First-principles data

LiCaFeAs2 [P21/c] / HSE06 hybrid DFT / computed minimum direct band gap 1.23 eV / theoretical density 4.02 g cm⁻³